First-principles data

SevenNet-l3i5 (machine-learned potential) run on Mn3Fe7Pt2Pd2 (P4mm) (remark: not the ground state) finished: cell volume per atom = 13 Å³ per atom
PBEsol run on ordered MgTe0.2Se0.8 (Immm) finished: cell volume per atom = 21 Å³ per atom
PBEsol run on Mo4Ag (I4/m) finished: cell volume per atom = 16 Å³ per atom
r2SCAN run on ordered In0.8Al0.2P0.2As0.8 (Imm2) finished: cell volume per atom = 27 Å³ per atom